Computed values

r²SCAN+D3(BJ) gives In8TeSSe6 (Cm) a mean atomic volume of 30.0 Å³ per atom.

PBEsol predicts that Cu3Ir3Ta2 (P-4m2) (at 15 GPa) has a mean atomic volume of 13.2 Å³ per atom.